compound  space group  case  method  remark  ionisation energy [eV]
ordered WS1.5Te0.5  -  vanadium dopant on a tungsten site (next to 5 S and 1 Te) in a sheet, 1 in 12  r²SCAN+D3(BJ)  doubtful  5.83
In2PbF4  #139  2D form, 3 layers  DFT-LDA  -  4.83